Computed values

[r2SCAN meta-GGA] NbRh2Cu(111) surface (No. 123), terminated by NbRh2Cu over NbRh2Cu: γ_surf = 2.13 J/m2
[r2SCAN with HSE06 band edges] monoclinic CaGa2O4, substitutional silicon impurity at the gallium site, Wyckoff 4e, fractional coordinates (0.29, 0.61, 0.62), defect formation energy minimized over allowed chemical potentials: formation energy with the Fermi level at midgap = -0.78 eV